formula  space group  method  result
orthorhombic ZnGdKSe3  Cmcm  r2SCAN+rVV10  distance to the next valence band of its spin 0.00 eV
orthorhombic AlNi6B2  Immm  r2SCAN meta-GGA  elastic constant (C11) 342 GPa; elastic constant (C12) 173 GPa; elastic constant (C13) 160 GPa; elastic constant (C22) 332 GPa; elastic constant (C23) 159 GPa; elastic constant (C33) 363 GPa
La3Ge5  Cmcm  r2SCAN meta-GGA  reflectance (450 nm) 53 %; reflectance (550 nm) 50 %; reflectance (633 nm) 45 %; reflectance (650 nm) 45 %
orthorhombic Sc2BaO4  Cmcm  r2SCAN meta-GGA  bulk modulus 144 GPa